Crystal	Space group	Case	Theory	Remark	Result	measured
B4 In1 N3 P2	R3m, no. 160	-	GGA-PBEsol	-	density of states N(E) averaged over approximately EF ± 0.2 eV 0.100 states/eV per atom	-
Co1 P2 U1	I4/mmm, no. 139	-	PBEsol+SOC	-	calculated band gap 0.00 eV	-
La1 Pd1	P6_3/mmc, no. 194	-	HSE	-	ΔHf -0.88 eV/atom	La1 Pd1 (Cmcm): formation enthalpy = -150 kJ/mol (298 K, high temperature calorimetry)
Cd1 Ga2	I4/mmm, no. 139	-	HSE	doubtful: it relaxed to a cell whose proportions differ from the given one's by over 8%	density of states N(E) averaged over approximately EF ± 0.2 eV 0.344 states/eV per atom; Fermi-surface average of vF 12.17 10⁵ m/s; elastic stiffness coefficient c11 44.10 GPa; elastic stiffness coefficient c12 60.89 GPa; elastic stiffness coefficient c13 50.54 GPa; elastic stiffness coefficient c33 41.20 GPa	-
americium dioxide (AmO2)	Fm-3m, no. 225	+1.5% (001) biaxial strain	HSE	doubtful	calculated band gap 0.60 eV	-
Mn3 Sn1	Pm-3n, no. 223	-	mTASK	not the ground state	calculated band gap 0.00 eV	Mn3 Sn1 (P63/mmc): band gap = 0 eV (a metal, no gap)
Al3 Au1 In2 Se8	P-4, no. 81	-	PET-OMat-S (machine-learned potential)	-	elastic stiffness coefficient c44 20.63 GPa; isotropic Poisson ratio (VRH) 0.262; polycrystalline longitudinal sound velocity 3.339 km s⁻¹; polycrystalline transverse sound velocity 1.898 km s⁻¹; Debye temperature ΘD from the average sound velocity 208.8 K	-
Au8 Cu2 Mn1	C2/m, no. 12	+0.75% (100) biaxial strain	PBEsol+DMFT	-	maximum dynamically screened moment of a d shell in the paramagnetic state 3.856 μ_B; largest instantaneous d-electron local moment 3.943 μ_B	-